First-principles data

Within B3PW91, rhombohedral perovskite NbKO3 is found to have a computed direct band gap of 4.674 eV.